Computed values

[GGA-PBEsol] ordered Na0.5Li0.5Cl (#123), (110) surface, 8.1 Å film: surface energy σ = 0.1 J m-2
[MACE-MPA-0 (machine-learned potential)] CsCl-type CoBe, (110) surface, 11.0 Å film: surface energy σ = 2.7 J m-2
[DFT-LDA] FeNi (#59), (100) surface, 6.3 Å film: surface energy σ = 3.4 J m-2
[vdW-DF-cx] ordered Mg0.25Zn0.75O (#8), (010) surface, 4.9 Å film (remark: doubtful: it includes the strain energy of another functional's geometry): surface energy σ = 1.5 J m-2
[MACE-MPA-0 (machine-learned potential)] PtCeSi2 (#63), (001) surface, 4.2 Å film: surface energy σ = 1.1 J m-2
[GGA-PBE] NiRuSi2 (#4), (001) surface, 9.1 Å film (remark: doubtful: it includes the strain energy of another functional's geometry): surface energy σ = 1.8 J m-2
[PET-OMAD-S (machine-learned potential)] VSi2 (Fddd), (001) surface, 10.4 Å film: surface energy σ = 2.2 J m-2
[PET-MAD-S 1.6 (machine-learned potential)] cubic CdSe (#216), (110) surface, 8.8 Å film: surface energy σ = 0.4 J m-2